formula	space group	theory	remark	formation energy [eV/atom]
ZnIrF6	R-3	SevenNet-0 (machine-learned potential)	-	-1.75
Sr2PdH4	I4/mmm	SCAN+rVV10	-	-0.65
LaCdGa2Al4	P4/mmm	MACE-MPA-0 (machine-learned potential)	doubtful: it relaxed to a cell whose proportions differ from the given one's by over 8%	-0.22
Ca2PdIrIn	Pnma	PBEsol	-	-0.54
Ta2NbW5	Cmmm	SOGGA	-	-0.09
ordered PbSnSe0.5S1.5	I4/mmm	LDA	doubtful: it includes the strain energy of another functional's geometry	-0.52
HfV2CrC4	R3m	r²SCAN	doubtful	-0.50
LaZrO2	R-3m	RPA@r²SCAN	-	-2.70